Within DFT-HSE06, V substituting for Mo in gamma-MoC [P-6m2] (1 in 18) (remark: doubtful: it includes the strain energy of another functional's geometry) is found to have a substitution energy of 0.1 eV.